Pb3SrNb2O9 in P-3m1 by GGA-PBEsol -> mean atomic volume 15.6 Å3/atom
W2Se3S in Cm by PET-OMAD-S+D3(BJ) (machine-learned potential) -> mean atomic volume 18.3 Å3/atom